First-principles data

zinc-blende AlP (space group F-43m), at 3 GPa by PBEsol → Voigt–Reuss–Hill shear modulus 45.70 GPa, VRH Young's modulus 118.8 GPa, c11 138.7 GPa, c12 78.76 GPa, c44 60.63 GPa
CsBi2 (space group #227) by LDA (remark: doubtful) → mean density of states in a window of roughly ±0.2 eV centred on EF 0.323 states/eV per atom